Simulation summary

| Formula | System | Functional | Result |
|---|---|---|---|
| first transition state for cleavage of the Ge–S bond in the GeS2 cluster model GeH2(OH)-SGeH3 by OH⁻ in aqueous solution | 3 further explicit waters, etchant at 1 mol/L, associative path; at this point: Ge-O forms and H transfer | ωB97M-V/SMD//B3LYP-D4 | Ge-S Wiberg bond order (bond to the leaving group) 0.72; intrinsic atomic orbital charge on the central Ge 0.94 e; intrinsic atomic orbital charge on the leaving S -0.59 e; Ge-O Wiberg bond order (forming bond) 0.29 |
| second transition state in the aqueous cleavage of the Ge-S bond of Ge(OH)3-SGeH3 (a cluster model of sulfur-passivated germanium) by HF2⁻ | 3 further explicit waters, etchant at 1 mol/L, associative path; at this point: Ge-S breaks | ωB97M-V/SMD//B3LYP-D4 | Ge-S Wiberg bond order (bond to the leaving group) 0.14; intrinsic atomic orbital charge on the central Ge 1.78 e; intrinsic atomic orbital charge on the leaving S -0.80 e |